We ran r2SCAN on a Ga atom (bonded to 4 O at 1.81 to 1.88 Å) in amorphous InGaZnO$_4$ (defect-free quenched configuration #7) (remark: such values missed their lab check; a learned potential made the glass) and found that its quadrupole coupling C_Q of ⁷¹Ga is 8.9 MHz and its field-gradient asymmetry η is 0.73.